DFT results

| formula | space group | functional | remark | energy of mixing from HgO and CdO in the Pnma structure [meV/atom] |
|---|---|---|---|---|
| ordered Cd0.5Hg0.5O | Pmmn, #59 | LDA | doubtful: it includes the strain energy of another functional's geometry | 69.34 |
| ordered Cd0.25Hg0.75O | Pm, #6 | rev-vdW-DF2 | doubtful: the cell and its end members may not have kept one structure | 35.91 |